* Rb2HOBr (010) surface in P2_1/m, slab thickness = 8.8 Å: PBEsol ionization potential (IP) 4.64 eV